α-cristobalite SiO$_2$(101) surface with 4.9 single silanol groups per nm², band of the Si-O stretch of OH bonded to Si (mixed with the bend of OH bonded to Si; motion of the slab's own bonds; 5 modes per cell) at the reacting site before the step O-H* + Hf(OEt)4 → O-Hf(OEt)3* + EtOH, 1.6 nm² per periodic cell
functional: r2SCAN+rVV10
remark: not checked against measurements
surface-normal component of the infrared intensity per cell: 370 km/mol